crystal & system & functional & remark & stable charge across the gap of Al0.25Ga0.75N [e] \\
\hline
N dangling bond (backed by two Ga and one Al) with added H near the interface of SiO2 on the polar faces of Al0.25Ga0.75N & 1.1 Å into the Al0.25Ga0.75N from interface 2, the N face, (000-1), of Al0.25Ga0.75N against SiO2 & HISS & one site in one model; shallow levels aren't counted; a lower structure may be missing & 0.00 \\
N dangling bond (backed by three Al) with S in place of the N near the interface of Al2O3 on Al0.25Ga0.75N(0001) & 1.3 Å into the Al0.25Ga0.75N from interface 2, the N face, (000-1), of Al0.25Ga0.75N against Al2O3 & r2SCAN meta-GGA & one site in one model; shallow levels aren't counted & 0.00 \\